Calculations on Sr5Si2As6 (Pbam) with r²SCAN+rVV10 yield an average Bader volume of Sr of 19.6 Å³, an average Bader volume of Si of 17.0 Å³ and an average Bader volume of As of 36.0 Å³.
Calculations on Y6Pd2Ag (Immm) with DFT-r2SCAN yield an average Bader volume of Y of 22.1 Å³, an average Bader volume of Pd of 31.8 Å³ and an average Bader volume of Ag of 40.6 Å³.
With DFT-r2SCAN, we obtain for La4CO2S (P2/m, no. 10) an average Bader volume of La of 21.4 Å³, an average Bader volume of C of 20.5 Å³, an average Bader volume of O of 15.1 Å³ and an average Bader volume of S of 24.9 Å³.
With DFT-r2SCAN, we obtain for Ga2MgLa (Pnma, no. 62) an average Bader volume of La of 25.1 Å³, an average Bader volume of Mg of 8.2 Å³ and an average Bader volume of Ga of 30.2 Å³.
With DFT-r2SCAN, we obtain for SnAlAg4 (P4/mmm, no. 123) an average Bader volume of Ag of 19.2 Å³, an average Bader volume of Al of 9.8 Å³ and an average Bader volume of Sn of 22.7 Å³.
Calculations on YCuAgAl (F-43m) with DFT-r2SCAN yield an average Bader volume of Y of 14.6 Å³, an average Bader volume of Cu of 19.1 Å³, an average Bader volume of Ag of 22.9 Å³ and an average Bader volume of Al of 16.2 Å³.
With DFT-r2SCAN, we obtain for Pd5La2P2 (P4/mmm, no. 123) an average Bader volume of La of 19.2 Å³, an average Bader volume of Pd of 18.3 Å³ and an average Bader volume of P of 16.7 Å³.
With DFT-r2SCAN, we obtain for Ni2CeLaGe4 (Amm2, no. 38) an average Bader volume of La of 21.4 Å³, an average Bader volume of Ce of 20.9 Å³, an average Bader volume of Ni of 14.3 Å³ and an average Bader volume of Ge of 20.2 Å³.
Calculations on Pt3RuLa2As4 (P-4m2, no. 115) with DFT-r2SCAN yield an average Bader volume of La of 21.0 Å³, an average Bader volume of Ru of 18.7 Å³, an average Bader volume of Pt of 21.3 Å³ and an average Bader volume of As of 17.4 Å³.
Calculations on CuNi2Hf2 (P4/mbm, no. 127) with DFT-r2SCAN yield an average Bader volume of Hf of 13.7 Å³, an average Bader volume of Ni of 16.1 Å³ and an average Bader volume of Cu of 16.7 Å³.
With DFT-r2SCAN, we obtain for Mn4ScP2 (P42/mnm, no. 136) an average Bader volume of Sc of 10.9 Å³, an average Bader volume of Mn of 11.7 Å³ and an average Bader volume of P of 18.5 Å³.
With DFT-r2SCAN, we obtain for Co4TiMg (F-43m, no. 216) an average Bader volume of Mg of 5.3 Å³, an average Bader volume of Ti of 11.1 Å³ and an average Bader volume of Co of 15.0 Å³.
With DFT-r2SCAN, we obtain for Al4Pt4Sr3 (I-43m, no. 217) an average Bader volume of Sr of 19.5 Å³, an average Bader volume of Pt of 38.0 Å³ and an average Bader volume of Al of 7.9 Å³.
Calculations on IrFe3Zr2 (R-3m, no. 166) with DFT-r2SCAN yield an average Bader volume of Zr of 14.2 Å³, an average Bader volume of Fe of 14.0 Å³ and an average Bader volume of Ir of 22.7 Å³.
Calculations on Ru5CoTa6 (C2/m, no. 12) with DFT-r2SCAN yield an average Bader volume of Ta of 13.7 Å³, an average Bader volume of Co of 14.0 Å³ and an average Bader volume of Ru of 18.1 Å³.
Calculations on SnAlPd5 (P4/mmm, no. 123) with DFT-r2SCAN yield an average Bader volume of Pd of 18.2 Å³, an average Bader volume of Al of 5.7 Å³ and an average Bader volume of Sn of 15.7 Å³.
With DFT-r2SCAN, we obtain for HfSr4O6 (R-3c, no. 167) an average Bader volume of Sr of 17.1 Å³, an average Bader volume of Hf of 9.7 Å³ and an average Bader volume of O of 15.7 Å³.
Calculations on Ga4AuAg3La2 (P-4m2, no. 115) with DFT-r2SCAN yield an average Bader volume of La of 23.2 Å³, an average Bader volume of Ag of 22.2 Å³, an average Bader volume of Au of 25.1 Å³ and an average Bader volume of Ga of 18.2 Å³.
With DFT-r2SCAN, we obtain for Sn5Sc (Cmmm, no. 65) an average Bader volume of Sc of 13.4 Å³ and an average Bader volume of Sn of 28.1 Å³.
With r²SCAN+rVV10, we obtain for BiCmCl6 (C2) an average Bader volume of Bi of 20.2 Å³, an average QTAIM atomic volume of Cm of 19.3 Å³ and an average Bader volume of Cl of 33.9 Å³.
Calculations on GaMgF6 (Fm-3m, no. 225) with DFT-r2SCAN yield an average Bader volume of Mg of 4.4 Å³, an average Bader volume of Ga of 6.3 Å³ and an average Bader volume of F of 15.6 Å³.
With DFT-r2SCAN, we obtain for Sr2K2TeO6 (C2/m, no. 12) an average Bader volume of K of 21.1 Å³, an average Bader volume of Sr of 17.6 Å³, an average Bader volume of Te of 8.9 Å³ and an average Bader volume of O of 17.4 Å³.
Calculations on AlPt2TiSr (I-4m2, no. 119) with DFT-r2SCAN yield an average Bader volume of Sr of 17.8 Å³, an average Bader volume of Ti of 11.3 Å³, an average Bader volume of Pt of 32.0 Å³ and an average Bader volume of Al of 8.1 Å³.
With r²SCAN+rVV10, we obtain for YSbI6 (C2, no. 5) an average Bader volume of Y of 15.9 Å³, an average Bader volume of Sb of 22.8 Å³ and an average Bader volume of I of 49.3 Å³.